Calculated properties

At the PET-OMat-S (machine-learned potential) level, the Ta-Nb-Ni-Al compound TaNb$_{3}$Ni$_{16}$Al$_{4}$ [P-43m] (remark: doubtful: the cell and its end members may not have kept one structure) shows an energy of mixing from NbNi4Al and TaNi4Al in the F-43m structure of -0.187 meV/atom.